{"compound": "dried non-crystalline SiO₂ with strained, surface-exposed Si and free OH at an areal density of 1.4 nm⁻²", "system": "surface O atom (bonded to Si, and to Hf of the adsorbate; 0.9 Å below the adsorbate-free surface's top heavy atom; one of 3 alike) beside reacted Hf(NEtMe)4 (split into C6H16HfN2 (on O and Si) and 2 × C3H8N (on Si)), at a coverage of 0.69/nm²", "method": "r2SCAN+rVV10", "remark": "one small patch, and a learned potential made the glass; the surface is metastable, as it has a lower form; other products may be lower", "length of the O–Si bond [Å]": 1.59, "bond length between surface O and adsorbate Hf [Å]": 2.05}